Computed values

rev-vdW-DF2 predicts that PbZnS2 (Cm) has an average Zn-site bond length (5 nearest neighbors) of 2.818 Å.